Computed values

Crystal	Space group	Case	Theory	Remark	Result
Co2Si-type Pd2Sn	-	-	r2SCAN-L	-	near-Fermi-level density of states (DOS, window half-width ≈ 0.4 eV) 0.351 states/eV per atom
wolframite-type MgWO4	P2/c	Y substituting for Mg, 1 in 4	DFT-r2SCAN	-	total spin magnetic moment of the cell 1 μB
BaPtGaPbGe	Aem2	-	DFT-HSE06	-	formation enthalpy -0.7 eV/atom
monoclinic Ba2MnB2O6	C2/m, no. 12	-	DFT-r2SCAN	not the ground state	formation enthalpy -2.8 eV/atom
(10-10)-oriented rhombohedral K4ZnSb2 surface	R-3m, no. 166	5.1 Å thick film	DFT-PBEsol	-	computed bandgap energy 0.4 eV
W2Pt3Pd	Pmm2	neutral W vacancy (next to 4 Pd, 6 Pt and 2 W), 36-atom cell	HISS	-	near-Fermi-level density of states (DOS, window half-width ≈ 0.4 eV) 0.395 states/eV per atom
ZnO	R3m	neutral H interstitial, 32-atom cell, O-rich	r2SCAN+D3(BJ)-ATM	doubtful: it includes the strain energy of another functional's geometry	defect formation enthalpy ΔHf 1.5 eV
CePd2Al2In6	C2/m	-	DFT-PBEsol	-	formation enthalpy -0.4 eV/atom
rhombohedral Nb8CuNi3Al12	R-3m, no. 166	-	PET-OMat-S (machine-learned potential)	-	elastic constant C44 103.4 GPa; frequency of the highest optical mode at Γ in the computed cell 518.5 cm-1; E_mix (ref. Nb2CuAl3 and Nb2NiAl3, both R-3m) -1.793 meV/atom; Poisson's ratio from the Hill-averaged bulk and shear moduli 0.213; aggregate compressional wave velocity VP 6.935 km/s; aggregate shear-wave velocity VS 4.187 km/s
(010)-oriented monoclinic TiWNi2Si2 surface	P21/m, no. 11	9.0 Å thick film	DFT-HSE06	doubtful: it includes the strain energy of another functional's geometry	E_surf 2.8 J/m2
tetragonal Ca2Pt7ZnP3	I-4m2, no. 119	neutral Pt vacancy (site 1 of 4), 26-atom simulation cell, with respect to the elemental phases	DFT-HSE06	doubtful: it includes the strain energy of another functional's geometry	defect formation enthalpy ΔHf 1.9 eV
rhombohedral Zr4NbC5	R-3m, no. 166	-	mBEEF	-	near-Fermi-level density of states (DOS, window half-width ≈ 0.4 eV) 0.213 states/eV per atom